PBEsol run on NiCuSn (P3m1, no. 156) finished: DOS within ~0.2 eV of EF = 0.563 states/eV per atom
optB88-vdW run on PtSSe (C2/m, no. 12), -1.5% uniaxial strain along [001], other dimensions held (remark: doubtful) finished: DOS within ~0.2 eV of EF = 0.123 states/eV per atom
LDA run on CsZn2Al2 (I4/mmm, no. 139) finished: DOS within ~0.2 eV of EF = 0.607 states/eV per atom
PBEsol run on HfTa2Nb2N5 (I4mm, no. 107), +0.8% biaxial strain in the (001) plane (remark: doubtful) finished: DOS within ~0.2 eV of EF = 0.374 states/eV per atom, E_strained − E_unstrained = 3.394 meV atom⁻¹
rev-vdW-DF2 run on PbZnSSe (P-6m2) (remark: doubtful) finished: DOS within ~0.2 eV of EF = 0.306 states/eV per atom
PBE run on TcN (Pm-3m, no. 221) finished: DOS within ~0.2 eV of EF = 0.661 states/eV per atom
PBE run on TiNbB2 (P4/mmm, no. 123), on the lattice of TiNbC2 finished: DOS within ~0.2 eV of EF = 0.319 states/eV per atom, avg. Fermi velocity vF = 7.178 10⁵ m/s, VRH shear modulus G = 155.2 GPa, modulus of elasticity (Hill average) = 397.5 GPa, elastic modulus C11 = 493.4 GPa, elastic modulus C12 = 292.5 GPa
PBEsol+SOC run on CrB-type SrSi finished: DOS within ~0.2 eV of EF = 0.393 states/eV per atom, avg. Fermi velocity vF = 3.819 10⁵ m/s
r2SCAN run on GaBSb2 (P3m1) finished: DOS within ~0.2 eV of EF = 0.055 states/eV per atom
PBEsol run on Zr6CoGa2 (P-62m, no. 189) finished: DOS within ~0.2 eV of EF = 1.134 states/eV per atom
PBE run on Pt2Mo-type VNi2 (Immm, no. 71), +1.5% biaxial strain in the (010) plane finished: DOS within ~0.2 eV of EF = 0.867 states/eV per atom, avg. Fermi velocity vF = 3.336 10⁵ m/s
PBEsol run on La2Au2GeSn (P3m1, no. 156) (remark: doubtful) finished: DOS within ~0.2 eV of EF = 0.157 states/eV per atom
r2SCAN+rVV10 run on TaMoN2 (P3m1, no. 156) finished: DOS within ~0.2 eV of EF = 0.548 states/eV per atom
PW91 run on Ti2InC (P63/mmc), at 9 GPa finished: DOS within ~0.2 eV of EF = 0.312 states/eV per atom
LDA run on CuBr2 (C2/m, no. 12) finished: DOS within ~0.2 eV of EF = 0.654 states/eV per atom, avg. Fermi velocity vF = 3.594 10⁵ m/s
SCAN run on Ti2SiGe (Pmma, no. 51), +1% biaxial strain in the (010) plane finished: DOS within ~0.2 eV of EF = 0.418 states/eV per atom, E_strained − E_unstrained = 2.245 meV atom⁻¹, average of the two in-plane principal stresses (tension taken as positive) = 1.893 GPa
LDA run on BaNi2As2 (C2/m), -2% biaxial strain in the (001) plane finished: DOS within ~0.2 eV of EF = 0.724 states/eV per atom
LDA run on CuC2N2Se2, sheet, on the lattice of CuC2N2S2 finished: DOS within ~0.2 eV of EF = 0.425 states/eV per atom
r2SCAN+D3(BJ) run on SrZn2Ge2 (I4/mmm, no. 139), at 1 GPa finished: DOS within ~0.2 eV of EF = 0.174 states/eV per atom
PBEsol run on EuAg3 (Fm-3m, no. 225) (remark: doubtful) finished: DOS within ~0.2 eV of EF = 1.168 states/eV per atom, spin polarisation in the vicinity of the Fermi level = 70.55 %
SCAN run on CuGaO2 (P4mm, no. 99) finished: DOS within ~0.2 eV of EF = 0.349 states/eV per atom
LDA+SOC run on WC-type NbN (P-6m2, no. 187), +1% biaxial strain in the (0001) plane finished: DOS within ~0.2 eV of EF = 0.129 states/eV per atom
optB86b-vdW run on Cd2SSe (R-3m, no. 166), at 2 GPa (remark: doubtful) finished: DOS within ~0.2 eV of EF = 0.123 states/eV per atom
PW91 run on antiperovskite La3AlC finished: DOS within ~0.2 eV of EF = 0.788 states/eV per atom